Simulation summary

AlAuHf2 (space group I4/mmm) by DFT-LDA => formation energy -0.48 eV per atom